We ran DFT-PBE on Cd2Zn3S4Te (R3m) and found that its volume is 24 A^3/atom.
When SnGeO₂ (Pmn2₁) is calculated with rVV10, the volume is 19 A^3/atom.